First-principles data

r2SCAN run on LuCuSn [P63mc] finished: phonon contribution to the basal-plane electrical resistivity at 300 K = 14.29 μΩ cm, ρc (phonon-limited, 300 K) = 43.94 μΩ cm, electron-phonon interaction constant lambda = 0.079, 300 K electron mean free path = 33.00 nm
r2SCAN run on CoSbS [P213] finished: a = 5.832 Å, mass per unit volume = 7.125 g/cm³, average distance from each atom to its closest neighbor = 2.394 Å; vs expt.: a = 5.844 Å (ullmannite type, high-pressure modification, 298 K), density 7.08 g/cm³ (ullmannite type, 298 K, high-pressure modification, X-ray density)